First-principles data

thermal ALD of CoAl on Al/Co-terminated CoAl(110) from Co(EtCp)2, then Al(C2H5)3 (doses: 10 Pa for 2 s then 100 Pa for 10 s, with 5 s purges) was studied in a mean-field microkinetic model on rev-vdW-DF2 (worse than guessing on published processes) (remark: this model missed its lab check; the model has no sink for the precursor's carbon, so any that stays limits growth; no growth of CoAl, with solid C favoured; that may be false, as this functional puts deposition too far uphill), where its net number of Al atoms deposited per unit area per cycle at 100 °C equals 0.00 atoms/nm², its net number of Co atoms deposited per unit area per cycle at 100 °C equals 0.00 atoms/nm², its net number of Al atoms deposited per unit area per cycle at 200 °C equals 0.00 atoms/nm², its net number of Co atoms deposited per unit area per cycle at 200 °C equals 0.00 atoms/nm², its net number of Al atoms deposited per unit area per cycle at 300 °C equals 0.00 atoms/nm² and its net number of Co atoms deposited per unit area per cycle at 300 °C equals 0.00 atoms/nm².
Within a mean-field microkinetic model on optB88-vdW//rev-vdW-DF2 (worse than guessing on published processes), thermal Al3Sc ALD (starting surface: Al/Sc-terminated Al3Sc(111), dose order: Sc(acac)3, Al(CH3)2Cl, H2) (doses: 10 Pa for 2 s then 100 Pa for 10 s then 100 Pa for 10 s, with 5 s purges, acac: acetylacetonate) (remark: this model missed its lab check; the model has no sink for the precursor's carbon, so any that stays limits growth; saturation is unsure, as dense layers rebuild the surface; no growth of Al3Sc, with solid C favoured; that may be false, as this functional puts deposition too far uphill) is found to have a net number of Al atoms deposited per unit area per cycle at 200 °C of 0.00 atoms/nm² and a net number of Sc atoms deposited per unit area per cycle at 200 °C of 0.00 atoms/nm².
thermal ALD of IrAl on Al/Ir-terminated IrAl(110) from IrCp(CO)2, then Al(CH3)3, then H2 (doses: 10 Pa for 2 s then 100 Pa for 10 s then 100 Pa for 10 s, with 5 s purges) was studied in a mean-field microkinetic model on RPBE//rev-vdW-DF2 (worse than guessing on published processes) (remark: this model missed its lab check; the model has no sink for the precursor's carbon, so any that stays limits growth; no growth of IrAl, with solid C favoured; that may be false, as this functional puts deposition too far uphill), where its net number of Al atoms deposited per unit area per cycle at 100 °C equals 0.00 atoms/nm² and its net number of Ir atoms deposited per unit area per cycle at 100 °C equals 0.00 atoms/nm².
thermal ALD of NiAl on Al/Ni-terminated NiAl(110) from Ni(tmeda)Cl2, then Al(CH3)2Cl, then H2 (doses: 10 Pa for 2 s then 100 Pa for 10 s then 100 Pa for 10 s, with 5 s purges, tmeda: tetramethylethylenediamine) was studied in a mean-field microkinetic model on optB88-vdW//rev-vdW-DF2 (worse than guessing on published processes) (remark: this model missed its lab check; the model has no sink for the precursor's carbon, so any that stays limits growth; self-limited growth, off the film's composition, with solid C favoured), where its net number of Al atoms deposited per unit area per cycle at 100 °C equals 0.00 atoms/nm² and its net number of Ni atoms deposited per unit area per cycle at 100 °C equals 1.6 atoms/nm².
Within a mean-field microkinetic model on rev-vdW-DF2 (worse than guessing on published processes), thermal ALD of Al3Ta on Al-terminated Al3Ta(110) from Ta(CH3)3Cl2, then AlI3, then H2 (doses: 10 Pa for 2 s then 100 Pa for 10 s then 100 Pa for 10 s, with 5 s purges) (remark: this model missed its lab check; growth from the precursor alone may be false; the model has no sink for the precursor's carbon, so any that stays limits growth; saturation is unsure, as dense layers rebuild the surface; no growth of Al3Ta, with solid TaC favoured; that may be false, as this functional puts deposition too far uphill; the precursor alone deposits more if its residues can form a compound) is found to have a net number of Al atoms deposited per unit area per cycle at 400 °C of 0.00 atoms/nm² and a net number of Ta atoms deposited per unit area per cycle at 400 °C of 0.052 atoms/nm².
Within a mean-field microkinetic model on rev-vdW-DF2 (worse than guessing on published processes), thermal ALD of RhAl on Al/Rh-terminated RhAl(110) from Rh(C2H4)2Cp, then Al(CH3)3, then H2 (doses: 10 Pa for 2 s then 100 Pa for 10 s then 100 Pa for 10 s, with 5 s purges) (remark: this model missed its lab check; the model has no sink for the precursor's carbon, so any that stays limits growth; self-limited growth, with solid C favoured) is found to have a net number of Al atoms deposited per unit area per cycle at 200 °C of 1.2 atoms/nm² and a net number of Rh atoms deposited per unit area per cycle at 200 °C of 1.2 atoms/nm².
thermal atomic layer deposition of Al3Ti from Ti(C6H6)2 followed by Al(CH3)3 on the Al-terminated Al3Ti(110) surface (doses: 10 Pa for 2 s then 100 Pa for 10 s, with 5 s purges) was studied in a mean-field microkinetic model on RPBE//rev-vdW-DF2 (worse than guessing on published processes) (remark: this model missed its lab check; the model has no sink for the precursor's carbon, so any that stays limits growth; saturation is unsure, as dense layers rebuild the surface; no growth of Al3Ti, with solid TiC favoured; that may be false, as this functional puts deposition too far uphill), where its net number of Al atoms deposited per unit area per cycle at 100 °C equals 0.00 atoms/nm², its net number of Ti atoms deposited per unit area per cycle at 100 °C equals 0.00 atoms/nm², its net number of Al atoms deposited per unit area per cycle at 200 °C equals 0.00 atoms/nm² and its net number of Ti atoms deposited per unit area per cycle at 200 °C equals 0.00 atoms/nm².
thermal ALD of CuAl2 on Al-terminated θ-CuAl2(001) from [Cu(iPr-amd)]2, then AlH(CH3)2 (doses: 10 Pa for 2 s then 100 Pa for 10 s, with 5 s purges, iPr-amd: N,N'-diisopropylacetamidinate) was studied in a mean-field microkinetic model on RPBE//rev-vdW-DF2 (worse than guessing on published processes) (remark: this model missed its lab check; the precursor already loosens a ligand as it lands; the model has no sink for the precursor's carbon, so any that stays limits growth; saturation is unsure, as dense layers rebuild the surface; the cycles deposit an excess of the co-reactant's metal, off the film's composition, with solid AlN favoured; the co-reactant alone keeps depositing its own metal), where its net number of Al atoms deposited per unit area per cycle at 200 °C equals 320 atoms/nm² and its net number of Cu atoms deposited per unit area per cycle at 200 °C equals 0.28 atoms/nm².